Calculated properties

clean C54-TiSi₂(001) slab, surface Ti atom (bonded to H and 8 Si, and to C and Ga of the adsorbate; 0.1 Å above the adsorbate-free surface's top heavy atom) beside intact adsorbed GaMe3, adsorption density 0.64 nm⁻² / r2SCAN ΔSCF on r2SCAN+rVV10 geometries (remark: its lab check passed, but had no case like this; the thin slab distorts; the surface is metastable, as it has a lower form; its calibration, in a metal, may not carry over; at best metastable, as a reacted form is lower) / Ti 2p3/2 BE (vs. EF, one-point calibration to experiment) 454.03 eV
stack of HfO₂ (monoclinic, (010) orientation) between TiN(001) electrodes with its oxygen content raised by 3.7 atoms/nm², Ti atom (bonded to 4 N at 1.94 to 2.15 Å and 1 O at 1.95 Å; 2.2 Å from the defect's centre; in the electrode's outer plane) at an N vacancy (in the electrode's outer plane) in a stack / PBEsol ΔSCF on r2SCAN geometries (remark: atoms' shifts narrowly missed their lab check; one small model of the interface) / Ti 2p3/2 BE (vs. EF, calibrated to one measured line) 455.75 eV / Ti 2p core-level shift relative to the mean binding energy inside the defect-free electrode 0.32 eV / Ti 2p initial-state shift with respect to the average binding energy in the electrode interior of the defect-free stack 0.25 eV / screening contribution to the Ti 2p binding-energy shift, referenced to the average inside the electrode of the defect-free stack 0.07 eV
TiN(111) covered by 2/3 ML O + 1/3 ML OH, both on the N sites that continue the bulk lattice, surface Ti atom (bonded to 3 O, and to 2 O of the adsorbate; 0.8 Å above the adsorbate-free surface's top heavy atom) beside intact adsorbed O2, adsorption density 1.08 nm⁻² / r2SCAN ΔSCF on r2SCAN+rVV10 geometries (remark: its lab check passed, but had no case like this; an idealized termination; its calibration, in a metal, may not carry over; at best metastable, as a reacted form is lower; a bond of the surface opens) / Ti 2p3/2 BE (vs. EF, one-point calibration to experiment) 456.08 eV